| compound | symmetry | system | functional | remark | result |
|---|---|---|---|---|---|
| CdZn2S2Se | P63mc | (10-10) surface, 6.8 Å film | HSEsol | doubtful: it includes the strain energy of another functional's geometry | surface formation energy 0.4 J m⁻² |
| Na2NiVF7 | #74 | - | GGA-PBEsol | not the ground state | highest spin magnetic moment among all atomic sites 1.668 μ_B |
| (100)-oriented SrAuZn2Sn surface | #107 | 6.7 Å thick film | r²SCAN | - | average distance from each atom to its closest neighbor 2.742 Å; z_max − z_min of the slab's atomic positions 5.242 Å; shortest interatomic distance 2.541 Å |
| (100)-oriented Mn2FeCo surface | #119 | 6.9 Å thick film | r²SCAN | - | average DOS within approximately ±0.2 eV of the Fermi level 0.996 states/eV per atom; spin polarization ratio near the Fermi energy -7.88 %; highest spin magnetic moment among all atomic sites 3.802 μ_B |